{"formula": "gaseous CaCl2⁻", "case": "doublet, anion of: calcium dichloride", "xc": "ωB97X-D3(BJ)", "Hirshfeld charge on the Ca atom [e]": 0.03, "Hirshfeld charge on each Cl atom [e]": -0.51, "Hirshfeld spin population on the Ca atom": 0.96, "Hirshfeld spin population on each Cl atom": 0.02}
{"formula": "Ir(acac)3 adsorbed on Ir(111) precovered with 11.2 Al per nm²", "case": "1.61 nm² cell, acac: acetylacetonate", "xc": "rev-vdW-DF2", "remark": "this method missed its lab check on clean surfaces; the search may have missed a lower arrangement of the layer; it binds differently on the clean surface", "change in adsorption energy from the clean surface (positive if weaker) [eV]": 1.63}
{"formula": "F_i in a-In-Ga-Zn-O (In:Ga:Zn = 1:4:1)", "case": "Fermi level at the conduction band minimum, against ½F2", "xc": "r²SCAN", "remark": "a learned potential made the glass; not checked against measurements", "standard deviation over sites of the formation energy (charge -1) [eV]": 0.30}
{"formula": "Ru(0001) with Ni in a quarter of its top layer", "xc": "RPBE", "remark": "the added element's arrangement is assumed", "work function [eV]": 4.73}
{"formula": "beta-SiC", "case": "Cr-on-Si substitution, charge +2, no free-carrier scattering", "xc": "PBEsol (partly with r2SCAN force constants) + T-matrix and Boltzmann transport", "remark": "the same calculation in r2SCAN missed its lab check on dopants that give free carriers; the defect's scattering is probably a little low; may not be converged in the phonon mesh; from a small supercell, whose images affect the defect strongly", "lattice thermal conductivity at 300 K (1e17 defects/cm³) [W/(m K)]": 482, "lattice thermal conductivity at 300 K (1e18 defects/cm³) [W/(m K)]": 475, "lattice thermal conductivity at 300 K (1e19 defects/cm³) [W/(m K)]": 422, "lattice thermal conductivity at 300 K (1e20 defects/cm³) [W/(m K)]": 257, "lattice thermal conductivity at 300 K (1e21 defects/cm³) [W/(m K)]": 112}
{"formula": "the reaction WOCl4(g) + 4 SiH3N(CH3)2(g) → WSi2(s) + 3 CH3NCH2(g) + 2 SiCl2(g) + HCN(g) + CO(g) + 10 H2(g)", "xc": "ωB97M-V with measured sublimation enthalpies and rev-vdW-DF2's formation energy of the solid", "remark": "this method missed its lab check", "reaction enthalpy at 298 K [eV]": 6.32}
{"formula": "clean a-HfO2 surface", "case": "inhibitor layer of butanethiol (bound by BuSH → C4H9S* + H*), 1.19 nm² cell", "xc": "HSE06-D3(BJ)//r2SCAN+rVV10", "remark": "r2SCAN+rVV10 missed its lab check on layers' densities and losses; one more molecule would fit; one patch of a glass that a learned potential made", "reaction energy per added molecule (from 0 to 0.8 per nm²) [eV]": -2.47, "reaction energy per added molecule (from 0.8 to 1.7 per nm²) [eV]": -2.00}
{"formula": "the gas-phase dissociative ionization e⁻ + RuHCl → RuH + Cl⁺ + 2 e⁻", "xc": "B2GP-PLYP-D3(BJ)//ωB97X-D3(BJ)", "remark": "not checked against measurements; a ground state's spin is unsure", "thermochemical threshold energy at 0 K [eV]": 16.32}
{"formula": "Mg and Zr co-doped wurtzite GaN (8.33% and 8.33% of cation sites, respectively)", "case": "stress-free, one quasi-random Ga40Mg4Zr4N48 cell", "xc": "HSE06", "remark": "the same calculation in r2SCAN+rVV10 missed its lab check", "optical permittivity perpendicular to c": 5.25, "optical permittivity along c": 5.41}
{"formula": "amorphous In-Zn-O with In:Zn = 2:1", "case": "24 Zn atoms, defect-free, quenched sample 1", "xc": "HSE06 on r2SCAN geometries", "remark": "such values missed their lab check; a learned potential made the glass", "mean size of the quadrupole coupling C_Q of ⁶⁷Zn (over all) [MHz]": 20.9, "mean size of the quadrupole coupling C_Q of ⁶⁷Zn (over the 18 bonded to 4 O) [MHz]": 22.4, "mean size of the quadrupole coupling C_Q of ⁶⁷Zn (over the 6 bonded to 5 O) [MHz]": 16.6}
{"formula": "reaction MoH2Cp2* + H* → MoH2(Cp)* + CpH* on Mo/N-terminated β-Mo2N(001)", "xc": "rev-vdW-DF2", "remark": "this method puts whole depositions too far uphill", "reaction energy (each species adsorbed separately) [eV]": -0.47}
{"formula": "Ge-terminated Si(001)-(2×1), clean apart from the reaction site, with Ge as the top atomic layer", "case": "reaction Cl* + H* → HCl(g) (recombinative desorption) at the two atoms of one dimer (Ge-Cl and Ge-H), 2.36 nm² cell", "xc": "r2SCAN+rVV10", "Cl-H distance at the transition state (a bond that the reaction forms) [Å]": 1.44, "Ge-H distance at the transition state (a bond that the reaction breaks) [Å]": 2.03, "Ge-Cl distance at the transition state (a bond that the reaction breaks) [Å]": 2.58, "lower bound on the transition state's imaginary frequency [cm-1]": 188}
{"formula": "the reaction CH2NH2* → CH2* + NH2* on Mo(321)", "xc": "harmonic transition-state theory on RPBE//rev-vdW-DF2", "log10 of the forward rate constant in s⁻¹ (200 °C)": 6.5, "log10 of the forward rate constant in s⁻¹ (300 °C)": 7.6, "log10 of the forward rate constant in s⁻¹ (400 °C)": 8.5, "log10 of the backward rate constant in s⁻¹ (300 °C, per site at unit coverages)": -2.8}
{"formula": "Ta(CH3O)5/Al(CH3CH(CH2)CH3)3 thermal ALD process for Al3Ta on the Al-terminated Al3Ta(110) surface", "case": "doses: 10 Pa for 2 s then 100 Pa for 10 s, with 5 s purges", "xc": "a mean-field microkinetic model on optB88-vdW//rev-vdW-DF2 (worse than guessing on published processes)", "remark": "this model missed its lab check; the model has no sink for the precursor's carbon, so any that stays limits growth; saturation is unsure, as dense layers rebuild the surface; the cycles deposit an excess of the co-reactant's metal, with solid Al2O3 favoured; the co-reactant alone keeps depositing its own metal", "net Al growth per cycle (200 °C) [atoms/nm²]": 3900, "net Ta growth per cycle (200 °C) [atoms/nm²]": 0.086, "net Al growth per cycle (400 °C) [atoms/nm²]": 17, "net Ta growth per cycle (400 °C) [atoms/nm²]": 0.00}
{"formula": "perovskite-phase SrTiO3 with Hf occupying 1 of the Ti sites in 4 formula units", "case": "(001) film at -1% biaxial strain, space group P1, pseudocubic axes a ≤ b, single domain at 0 K and fixed strain", "xc": "LDA", "remark": "the same calculation in r2SCAN+rVV10 missed its lab check; functionals give different space groups; for one orientation of the dopants; the cell is polar, so this may be a frozen ferroelectric's response; r2SCAN+rVV10 missed a lab check of how strain shifts anatase's soft mode; omits the quantum motion that keeps real SrTiO3 non-polar", "polarization induced by 1 MV/cm (normal to the film, in the softer sense) [μC/cm²]": 5.29, "energy density stored at 1 MV/cm (normal to the film, in the softer sense) [J/cm³]": 2.92}
{"formula": "*AlH(CH3)2 → *Al(CH3)2 + *H on the Al/Co-terminated CoAl(110) facet", "xc": "harmonic transition-state theory on r2SCAN+rVV10//rev-vdW-DF2", "remark": "the same calculation in rev-vdW-DF2 missed its lab check on barriers; it probably has a faster way to split; the slab's lower magnetic state isn't used", "log10 of the forward rate constant in s⁻¹ (200 °C)": 13.0, "log10 of the forward rate constant in s⁻¹ (300 °C)": 13.1, "log10 of the forward rate constant in s⁻¹ (400 °C)": 13.1, "log10 of the backward rate constant in s⁻¹ (300 °C, per site at unit coverages)": 12.7, "log10 of the reaction probability per collision from the gas (300 °C)": 0.0}
{"formula": "InAs (space group F-43m) doped with 5.6×10²⁰ cm⁻³ B occupying 3.12% of the In sublattice", "case": "periodic array of neutral dopants, at the undoped r2SCAN+rVV10 lattice, no spin-orbit coupling", "xc": "r²SCAN", "remark": "not checked against measurements", "shift of the valence band edge on doping (aligned at the host's cores) [eV]": -0.006, "spectral weight kept by the valence band edge [%]": 95, "share of the valence band edge on B [%]": 0.3, "shift of the conduction band edge on doping (aligned at the host's cores) [eV]": -0.120, "spectral weight kept by the conduction band edge [%]": 94, "share of the conduction band edge on B [%]": 2.2}
{"formula": "transformation of S(O)2(OH)(OOH) plus Si2H6 into H2SO4 plus SiH3(OSiH3) under aqueous conditions", "case": "undissociated molecules at 1 mol/L in pure water, no explicit solvent", "xc": "DLPNO-CCSD(T)/CBS//B3LYP-D4 plus ωB97M-V/SMD solvation", "remark": "checked against only a few measurements", "Gibbs energy of reaction at 25 °C [kJ/mol]": -531.9}
{"formula": "7.6×10²⁰ cm⁻³ Sb-doped SiC (polytype 3C, F-43m, Si-site dopant fraction 1.56%)", "case": "periodic array of neutral dopants, at the undoped r2SCAN lattice, no spin-orbit coupling", "xc": "LAK on r2SCAN geometries", "remark": "not checked against measurements", "Fermi level above the conduction band edge (undoped host with as many electrons in jellium) [eV]": 0.411}
{"formula": "native cobalt oxide, modelled as wurtzite CoO(0001) with 5.7 bridging OH/nm²", "case": "reaction [C5H7O2]* + Ru(tmm)(CO)3 → [C5H7O2]Ru(tmm)(CO)2* + CO (Ru(tmm)(CO)3 = tricarbonyl(trimethylenemethane)ruthenium) at a full inhibitor layer of acetylacetone (enol) (bound by Hacac + OH* → C5H7O2* + H2O; 2.8 per nm²), less one molecule per cell,, 1.40 nm² cell", "xc": "r2SCAN+rVV10", "remark": "not checked against measurements; other bonds change too", "reaction energy (from the separated reactants to the adsorbed products) [eV]": 1.48, "reaction energy (from the separated reactants to the separated products) [eV]": 1.69}
{"formula": "gas-phase dissociation MnCp → Mn + Cp", "xc": "PBE0-D3(BJ)//ωB97X-D3(BJ)", "remark": "not checked against measurements", "bond dissociation energy at 0 K [eV]": 2.59}
{"formula": "gas-phase dissociative ionization e⁻ + AlHEt → AlH + C2H5⁺ + 2 e⁻", "xc": "PBE0-D3(BJ)//ωB97X-D3(BJ)", "remark": "not checked against measurements", "thermochemical threshold energy at 0 K [eV]": 9.97}
{"formula": "H-adsorbed Ni(111) (θ = 9.6 H/nm², initially adsorbate-free surface)", "case": "0.62 nm² cell", "xc": "r2SCAN+rVV10", "remark": "its electronic state is in doubt; this method missed its lab check on level shifts", "work function [eV]": 5.16, "change in work function from the unmodified surface [eV]": 0.22}
{"formula": "P63mc 4H-SiC with 2.08% Te occupancy of the Si sublattice (1.0×10²¹ cm⁻³)", "case": "periodic array of neutral dopants, site beside 4 C (hexagonal), at the undoped r2SCAN lattice, site symmetry 3m, no spin-orbit coupling", "xc": "r²SCAN", "remark": "not checked against measurements; another form is close in energy, and other methods may prefer it", "calculated mean energy of the Te p level in the gap (above the valence band edge) [eV]": 1.85, "calculated bottom of the Te p level in the gap (above the valence band edge) [eV]": 1.56, "calculated top of the Te p level in the gap (above the valence band edge) [eV]": 1.93, "filling of the Te p level in the gap [%]": 100, "share on Te of the Te p level in the gap [%]": 32}